DFT results

At the PBEsol level, orthorhombic MoCoSi (Pnma) shows a net magnetic moment of 0.0 μB/atom.
According to PBEsol, half-Heusler MgAuSn (F-43m) has a net magnetic moment of 0.0 μB/atom.
At the r2SCAN+rVV10 level, rhombohedral Hf4CO (R-3m) shows a net magnetic moment of 0.0 μB/atom.
At the r²SCAN level, orthorhombic Sr2Au (Pnnm) shows a net magnetic moment of 0.0 μB/atom.
According to PBEsol, Hf4TiN4 (I4/m) has a net magnetic moment of 0.0 μB/atom.
At the r²SCAN level, Pm2S3 (R-3c) (remark: 4f moments left out) shows a net magnetic moment of 0.0 μB/atom.
According to HSE06, monoclinic Ag2HgSiSe3S (Cm) has a net magnetic moment of 0.0 μB/atom.
At the r²SCAN level, Sc11Cu4Al9 (Cmmm) shows a net magnetic moment of 0.0 μB/atom.
At the r2SCAN+rVV10 level, orthorhombic Ac3InS6 (Cmc21) shows a net magnetic moment of 0.0 μB/atom.
At the r²SCAN level, K2Hg3F8 (C2/m) shows a net magnetic moment of 0.0 μB/atom.
According to r²SCAN, tetragonal Ba2Ti2O5 (P4/mmm) has a net magnetic moment of 0.0 μB/atom.
At the r²SCAN level, tetragonal NdTeF (P4/nmm) (remark: 4f moments left out) shows a net magnetic moment of 0.0 μB/atom.